DFT results

bare Ru(0001), band of the rock of CH3 bonded to Si (the higher in wavenumber of 2 such; one mode per cell) at the reacting site after the step SiMe3* → SiMe2* + Me* (earlier: SiMe3(NMe2) dissociates at its bond to NMe2), 1.0 nm² cell by rev-vdW-DF2 (remark: not checked against measurements; the product may have lower forms) → IR intensity per cell from the dynamic dipole normal to the surface 14 km/mol
AlN(10-10) fully covered with Al–OH and N–H groups (one adsorbate per top-layer Al or N), band of the bend of OH bonded to Al and Mo (mixed with the bend of NH bonded to three Al; one mode per cell) at the reacting site after the step O-H* + MoO2Cl2 → O-MoO2Cl* + HCl, 0.9 nm² cell by PBEsol (remark: not checked against measurements; the product may have lower forms) → IR intensity per cell from the dynamic dipole normal to the surface 8.9 km/mol